Calculations on the ligand transfer F* + Sn(acac)2 → acac* + SnF(acac), which hands acac to a top Hf atom (originally bonded to 6 F) on amorphous HfOF2 (1.39 nm² cell) with HSE06-D3(BJ)//r²SCAN+rVV10 (remark: r2SCAN+rVV10 missed its lab check on barriers; a lower path may exist; one site of one small amorphous model) yield an activation barrier (from the adsorbed state) of 0.20 eV, a transition-state energy (relative to the separated reactants) of -1.12 eV and a reverse barrier (from the adsorbed products) of 0.62 eV.

With LAK with a full core hole on r²SCAN geometries, we obtain for a hydroxyl's O at interstitial H (charge +1) in amorphous oxide with a metal composition of In:Ga:Zn = 3:1:2 (remark: such values missed their lab check; a learned potential made the glass; some sites aren't minima in HSE06; some sites include a lasting rearrangement of the glass) a centroid of the O K-edge absorption (over 528 to 548 eV, with 1 eV broadening, calibrated to ZnO's measured peak, mean over the 9 sites where it's bonded to 2 In and 1 Zn) of 539.33 eV, a centroid of the O K-edge absorption (over 528 to 548 eV, with 1 eV broadening, calibrated to ZnO's measured peak, mean over the 6 sites where it's bonded to 3 In) of 539.10 eV, a shift of the onset of the O K-edge absorption (relative to the same atom without the defect, mean over 29 sites) of 2.04 eV, a shift of the onset of the O K-edge absorption (relative to the same atom without the defect, lowest of 29 sites) of 0.94 eV, a shift of the onset of the O K-edge absorption (relative to the same atom without the defect, highest of 29 sites) of 3.10 eV and a scatter (1σ) of the shift of the onset of the O K-edge absorption (over 29 sites) of 0.44 eV.

With rev-vdW-DF2//r²SCAN+rVV10, we obtain for the reaction 1/2 N2(g) → N(surface) on restructured C54 TiSi₂(001) with 15.3 N nm⁻² adsorbed on the initially bare surface (cell area 1.57 nm²) (remark: not checked against measurements; a rebuilt layer, which a real surface needn't reach) a mean reaction energy (from zero up to this coverage) of -1.52 eV and a mean reaction energy (from 11.5 per nm² up to this coverage) of -1.51 eV.

With DFT (r2SCAN), we obtain for an O atom (bonded to 3 In and 1 Zn; 3.62 Å from the defect) at interstitial H (charge -1; as a hydroxyl; nearest metals Zn at 2.5 Å, Zn at 2.6 Å, In at 2.7 Å, In at 2.7 Å and In at 2.8 Å) in a-InZnO (In:Zn = 5:1) (remark: such values missed their lab check; a learned potential made the glass; it may ionize in a larger cell; metals trap two of the electrons, and in HSE06 such forms are almost never as stable as charge +1; the sign means little, as η is near 1) a quadrupole coupling C_Q of ¹⁷O of -2.62 MHz and a field-gradient asymmetry η of 0.96.

With r²SCAN + a Boltzmann size-effect model, we obtain for Lu₂Ni₂Al (Immm) (monocrystalline with (111) top facet, current flow in the plane of that facet and normal to [11̄0], zero surface specularity) (remark: not checked against measurements; its bulk resistivity comes from a calculation that missed its lab check) a thin-film resistivity at 295 K (5 nm thick) of 36.2 μΩ cm, a thin-film resistivity at 295 K (10 nm thick) of 29.3 μΩ cm and a thin-film resistivity at 295 K (20 nm thick) of 25.6 μΩ cm.

Calculations on the C_O–Al_Si complex in alpha-quartz SiO₂ (P3₂21) (most stable geometry for each charge state) with DD-r²SCAN (remark: depends on the cell's size; not checked against measurements) yield a relaxation volume (charge +1, Fermi level at the valence band top) of 1.2 Å³, a relaxation volume (charge +1, Fermi level at the conduction band bottom) of 21.8 Å³, a slope of the formation energy with tensile biaxial strain in the (001) plane (charge +1, Fermi level at the valence band top) of -65 meV/%, a slope of the formation energy with tensile strain under uniaxial stress along [100] (charge +1, Fermi level at the valence band top, minimum over orientations) of -110 meV/% and a slope of the formation energy with tensile strain under uniaxial stress along [100] (charge +1, Fermi level at the valence band top, maximum over orientations) of 72 meV/%.

With rev-vdW-DF2//r²SCAN+rVV10, we obtain for the reaction HF(g) → F(surface) + 1/2 H2(g) on initially clean HfN(100) after adsorption of 9.8 F atoms per nm² (cell area 0.81 nm²) (remark: not checked against measurements; a rebuilt layer, which a real surface needn't reach; r2SCAN+rVV10's magnetism here may be an artefact) a mean reaction energy (from zero up to this coverage) of -2.17 eV.

Calculations on TiAl3 (I4/mmm) (D022 structure, in tension along [100], other stresses relaxed) with DFT (r2SCAN) yield a strain energy (at 13.1% tensile strain) of 125.8 meV/atom, a strain energy (at 13.8% tensile strain) of 131.5 meV/atom and a strain energy (at 15% tensile strain) of 140.1 meV/atom.

Calculations on substitutional Li on the W site in amorphous W₄N (avg. over sites) with PBEsol on r²SCAN geometries (remark: not checked against measurements; a learned potential made the glass; some hops don't start from their lowest state; only 1 site gave a value; sites were chosen for an easy hop of the host's atom) yield a binding energy to a neighbouring W vacancy (positive if they attract) of 0.54 eV, a barrier to hop into a neighbouring W vacancy of 0.10 eV and an activation energy of the vacancy hop relative to W's own (barrier difference less binding) of -0.98 eV.

Calculations on an O atom (bonded to 4 In; 3.90 Å from the defect) at an O vacancy holding one H (charge -1; as H on metal; the missing O was bonded to 3 In and 1 Zn; nearest metals In at 2.1 Å, In at 2.1 Å, In at 2.4 Å, Zn at 2.4 Å and Zn at 3.0 Å) in amorphous form of InGaZnO₄ with DFT (r2SCAN) (remark: not checked against measurements; a learned potential made the glass; it may ionize in a larger cell; metals trap two of the electrons, and in HSE06 such forms are almost never as stable as charge +1; without the cell's charged background, about 0.2 eV higher per unit of positive charge; with the core hole its sign may differ) yield an initial-state O 1s binding-energy shift (relative to its element's mean in the defect-free film) of -0.38 eV and an initial-state O 1s binding-energy shift (relative to the same atom without the defect) of -0.02 eV.

With ωB97M-V//ωB97X-D3(BJ), we obtain for the protonolysis reaction Ti(OH)₂Br₂(g) + H₂O(g) → Ti(OH)₃Br(g) + HBr(g) (remark: this method missed its lab check on transition metals' reaction enthalpies) a reaction enthalpy at 298 K of 15.4 kJ/mol, a Gibbs energy of reaction at 100 °C and 1 bar of 13.8 kJ/mol, a Gibbs energy of reaction at 200 °C and 1 bar of 12.9 kJ/mol, a Gibbs energy of reaction at 300 °C and 1 bar of 11.8 kJ/mol and a Gibbs energy of reaction at 400 °C and 1 bar of 10.4 kJ/mol.

Calculations on the bond scission of adsorbed Al(CH₃)I that gives Al(CH₃)* and I* on copper (111) with harmonic transition-state theory on rev-vdW-DF2 (remark: this method missed its lab check on barriers) yield a log10 of the backward rate constant in s⁻¹ (300 °C, per site at unit coverages) of 11.2.